crystal	case	functional	remark	free-surface segregation energy from a substitutional site in bulk Mo (negative if bound) (solute at its most stable site on either fracture surface) [eV]
Cl at the Σ17 (530)[001] symmetrical tilt grain boundary in body-centred cubic Mo	solute coverage of one atom per 0.87 nm²	r²SCAN	not checked against measurements	-6.50